First-principles data

Rb2TlPb3F9 (P31m); r²SCAN; magnetic moment: 0.00 μB/atom
NiPo2Cl (R-3m); r²SCAN; magnetic moment: 0.00 μB/atom
Cs2Ni3S4 (P63/mmc); r²SCAN+rVV10; magnetic moment: 0.00 μB/atom
LuHS (P-6m2); r²SCAN; magnetic moment: 0.00 μB/atom
LiSb2O3I (P321); r²SCAN+rVV10; magnetic moment: 0.00 μB/atom
Ar3Hg (P63/mmc); r²SCAN+rVV10; magnetic moment: 0.00 μB/atom
In(NO3)2F (P-1); r²SCAN+rVV10; magnetic moment: 0.00 μB/atom
Ra2LaTaO6 (R-3m); r²SCAN; magnetic moment: 0.00 μB/atom